Compound	System	Method	Remark	Enthalpy at 298 K relative to the separated reactants [kJ/mol]
initial complex formed between Co(CO)3 and HI in the gas phase before the oxidative-addition step that yields CoHI(CO)3	doublet spin state	ωB97M-V//ωB97X-D3(BJ)	not checked against measurements	-31.5